transition-state theory on HSE06-D3(BJ)//r²SCAN+rVV10 run on amorphous Al₂O₃ with 7.2 OH per 100 Å² of surface, reaction O-H* + WCl5 → O-WCl4* + HCl at a full inhibitor layer of (dimethylamino)trimethylsilane (bound by SiMe3(NMe2) + H* → SiC3H9* + C2H7N; 2.7 per nm²), less one molecule per cell,, 1.11 nm² cell, gas at 10 Pa (remark: not checked against measurements; an unconfirmed saddle; one patch of a glass that a learned potential made; the slab has a lower form; with estimated vibrations) finished: base-10 logarithm of the per-site net rate in s⁻¹ at 250 °C, assuming no competing reactions = 4.1, base-10 logarithm of the per-site net rate in s⁻¹ at 400 °C, assuming no competing reactions = 4.0, base-10 logarithm of the per-site net rate in s⁻¹ at 550 °C, assuming no competing reactions = 4.0